First-principles data

With r2SCAN, we obtain for SrBiO2I (Cmcm) a highest phonon frequency ω_max of 563 1/cm, a highest zone-center longitudinal optical phonon frequency of 563 1/cm, an average phonon frequency of 212 1/cm, a Debye temperature from the first moment of the phonon density of states of 407 K, a maximum phonon gap of 27 1/cm and a zero-point energy of 39.4 meV/atom.
Calculations on hole transport in Lu2Ge2O7 (C2/m) with r2SCAN + SOC (remark: The holes are so heavy that they may hop rather than move in bands, which the calculation assumes) yield an absolute Seebeck coefficient S(T = 900 K) at doping level N = 1e+18 cm⁻³ of 857 uV/K, an absolute Seebeck coefficient S(T = 900 K) at doping level N = 1e+19 cm⁻³ of 658 uV/K, an absolute Seebeck coefficient S(T = 900 K) at doping level N = 1e+20 cm⁻³ of 460 uV/K and an absolute Seebeck coefficient S(T = 900 K) at doping level N = 1e+21 cm⁻³ of 263 uV/K.
With r2SCAN, we obtain for Fe3VSe4 (P-4) (at 300 K) a frequency below which phonons contribute 50% of κL in 100 nm grains of 43 1/cm and a frequency below which phonons contribute 90% of κL in 100 nm grains of 113 1/cm.
Calculations on electrons in CaMgGe2O6 (C2/c) with HSE06 + SOC yield a largest ratio of power factor to scattering time at 300 K of 2.6 ×10¹⁰ W/(m K² s), a largest ratio of power factor to scattering time at 600 K of 7.2 ×10¹⁰ W/(m K² s) and a largest ratio of power factor to scattering time at 900 K of 13 ×10¹⁰ W/(m K² s).